Calculated properties

## W$_2$Ru$_3$Al (No. 123), lattice fixed to that of Ti$_2$Ru$_3$Al
PBEsol results
out-of-plane (c-axis) ρλ product: 15.67 10⁻¹⁶ Ω m²

## Mg2LuNbO6 (R3)
r2SCAN results
remark: without LO-TO splitting
highest phonon wavenumber at q = 0 (without LO–TO splitting): 751 cm-1

## Ir$_4$P$_4$Te$_3$S (No. 146), -1.5% isotropic strain within the (0001) plane
PBEsol results
elastic strain energy: 7.661 meV per atom
⟨σ$_∥$⟩ (tension positive): -4.793 GPa

## OsIn3 (P42/mnm)
PBEsol results
VRH shear modulus G: 59.21 GPa
E$_{VRH}$: 149.8 GPa
second-order elastic constant C$_{11}$: 184.2 GPa
second-order elastic constant C$_{12}$: 72.32 GPa
second-order elastic constant C$_{13}$: 77.90 GPa

## NiNbP$_2$ (No. 194)
PBEsol+DMFT results
largest long-lived d-shell local moment in the paramagnetic state: 0.089 Bohr magnetons
largest instantaneous d-electron local moment: 1.711 Bohr magnetons
ratio of the quasiparticle effective mass to the band mass: 1.114

## ZnAl$_2$Se$_2$S$_2$ (No. 3)
r2SCAN results
ΔE$_f$: -1.09 eV atom⁻¹

## Sn$_2$Si$_3$ (No. 12)
PBEsol results
calculated electronic band gap: 0.15 eV

## AgZrPd$_2$ (No. 123)
SevenNet-l3i5 (machine-learned potential) results
VRH shear modulus G: 22.27 GPa
E$_{VRH}$: 63.25 GPa
second-order elastic constant C$_{11}$: 155.5 GPa
second-order elastic constant C$_{12}$: 147.7 GPa
second-order elastic constant C$_{13}$: 110.0 GPa
second-order elastic constant C$_{33}$: 150.2 GPa